DFT results

compound; space group; system; method; result
Hf3ZrO8; I-42m; -1% uniaxial strain along [001]; DFT-PBEsol; "lattice constant a 5.041 Å; lattice constant c 10.18 Å; density 9.686 g/cm³; mean distance to the nearest neighbour 2.063 Å; shortest distance from Hf to its first shell of neighbours 2.059 Å; longest distance from Hf to its first shell of neighbours 2.064 Å"
T2-Al₂C₂Mg; P3̄m1; +2.4% (0001) biaxial strain, out-of-plane dimension fixed; DFT-PBE; electron effective mass 0.37 electron masses
AlGe₂S₅Sb; P3m1; external pressure of 1 GPa; rev-vdW-DF2; "lattice constant a 3.720 Å; lattice constant c 15.09 Å; density 4.172 g/cm³; mean distance to the nearest neighbour 2.575 Å; mean distance from the S site to its first shell of neighbours 2.656 Å"
MoS₄W; -; 2D form, isotropic in-plane strain of -1%; DFT-PBE; "energy relative to the unstrained cell 3.477 meV/atom; mean in-plane stress, positive in tension -1.765 N/m"
AuITe₂; Pmma; -1.2% equibiaxial strain in (001); DFT-r2SCAN; "longest distance from I to its first shell of neighbours 4.045 Å; strain normal to the (001) plane 1.186 %"
AlAs₂In₃P₂; Pm; -; PBE+D3; calculated smallest direct gap 0.460 eV
Sc3In2N5; I4/mmm; +3% biaxial strain in the (001) plane; DFT-PBEsol; "lattice constant a 3.299 Å; lattice constant c 22.37 Å; density 5.928 g/cm³; mean distance to the nearest neighbour 2.213 Å; shortest distance from N to its first shell of neighbours 2.157 Å; longest distance from N to its first shell of neighbours 2.333 Å"
Cd2SSe; P3m1; at 1.5 GPa; DFT-PBEsol; calculated band gap 0.7 eV